Computed values

We ran rev-vdW-DF2 on cyclo[CH2CH2CH2CH2CH2CH2] adsorbed on Rh(100) and found that its d_C–C of the adsorbed species is 1.53 Å.